DFT results

| compound | system | functional | remark | result |
|---|---|---|---|---|
| bare wurtzite ZnO(10-10) | ordered monolayer of the thiol C12H23F3S (R-SH → RS* + H*, R = 12,12,12-trifluorododecyl, H* on a surface anion), 2.98 molecules per nm², 1 per cell | optB88-vdW on rev-vdW-DF2 geometries | this kind of calculation missed its lab check; such changes were mostly too negative | ΔΦ (vacuum level shift, no band bending) -0.56 eV |
| bare Rh(111) surface | ordered monolayer of the carboxylic acid C13H10O2 (R-COOH → RCOO* + ½ H2, R = biphenyl-4-yl), areal density 4.6 nm⁻², 2-molecule supercell | BEEF-vdW on rev-vdW-DF2 geometries | this kind of calculation missed its lab check; such changes were mostly too negative | change in work function after coating (Δφ) -1.76 eV |
| Al₂O₃(0001) (α phase, clean surface) | ordered monolayer of the thiol C18H38S (R-SH → RS* + H*, R = octadecyl, H* on a surface anion), areal density 5.11 nm⁻², 1-molecule supercell | optB88-vdW on rev-vdW-DF2 geometries | this kind of calculation missed its lab check; such changes were mostly too negative | ΔΦ (vacuum level shift, no band bending) 0.68 eV |
| adsorbate-free RuAl(110) | ordered monolayer of the carboxylic acid C13H26O2 (R-COOH → RCOO* + ½ H2, R = dodecyl), areal density 3.99 nm⁻², 1-molecule supercell | rev-vdW-DF2 | this kind of calculation missed its lab check; r2SCAN+rVV10's magnetism here may be an artefact; such changes were mostly too negative | change in work function after coating (Δφ) -1.11 eV |